{"formula": "Ag9ZnIn2", "sg": "P4/mmm", "xc": "r2SCAN", "density of states within about 0.4 eV of the Fermi level [states/eV per atom]": 0.289}
{"formula": "ordered Rb0.5K0.5Au(110)", "sg": "Amm2", "case": "10.0-Å-thick slab", "xc": "PET-MAD-S 1.6 (machine-learned potential)", "surface energy [J/m2]": 0.23}
{"formula": "AuSiAs", "sg": "P1", "case": "neutral Si vacancy, 36-atom supercell", "xc": "PBEsol", "calculated gap between filled and empty levels [eV]": 0.000}
{"formula": "roterbärite (CuPdBiSe3)", "case": "(001)-oriented surface, 13.3-Å-thick slab", "xc": "r²SCAN+D3(BJ)-ATM", "ionization energy [eV]": 5.21}
{"formula": "LaRh2CoGa4", "sg": "R-3m", "case": "neutral Ga-on-La antisite, 32-atom cell, from the pure elements", "xc": "r2SCAN", "defect formation energy [eV]": 3.55}
{"formula": "copper germanium telluride", "sg": "Cm", "case": "As dopant on a Ge site, sublattice concentration 1/5", "xc": "r2SCAN", "lattice constant a [Å]": 7.330, "lattice constant b [Å]": 12.62, "lattice constant c [Å]": 4.340, "mean distance from the doped site to its 4 nearest neighbours [Å]": 2.755, "change in volume per atom [%]": 0.428}
{"formula": "InAlAsSb", "sg": "P3m1", "case": "neutral antisite In on the As sublattice, 36-site supercell, all Δμ = 0 relative to the elemental phases", "xc": "optB88-vdW", "remark": "doubtful: it includes the strain energy of another functional's geometry", "defect formation energy [eV]": 2.33}
{"formula": "rock-salt YSb", "sg": "Fm-3m", "xc": "r2SCAN", "shear modulus (Hill average) [GPa]": 40.50, "Young's modulus (Hill average) [GPa]": 100.3, "elastic constant C11 [GPa]": 152.5, "elastic constant C12 [GPa]": 19.54, "elastic constant C44 [GPa]": 28.73, "Poisson's ratio (Hill average)": 0.238}
{"formula": "Ti2CuH2(100)", "sg": "I4/mmm", "case": "7.8-Å-thick slab", "xc": "optB88-vdW", "remark": "doubtful: it includes the strain energy of another functional's geometry", "surface energy [J/m2]": 1.94}
{"formula": "In6TiGa11Sb18", "sg": "P1", "xc": "PBE0", "calculated widest gap near the Fermi level [eV]": 1.330, "calculated gap between filled and empty levels [eV]": 1.330, "largest spin moment on one atom [μB]": 0.977}
{"formula": "CaV2O5", "sg": "Pmmn", "case": "W dopant on a vanadium site, sublattice concentration 1/8", "xc": "HSE06", "remark": "doubtful: the run may have ended in a false, metastable or unconverged electronic or spin state", "calculated widest gap near the Fermi level [eV]": 1.335, "calculated gap between filled and empty levels [eV]": 0.000, "net spin moment of the cell [μB]": 0.000, "largest spin moment on one atom [μB]": 1.074}
{"formula": "orthorhombic MnAl6", "case": "Li dopant on a Mn site, sublattice concentration 1/4", "xc": "optPBE-vdW", "substitution energy [eV]": 1.82}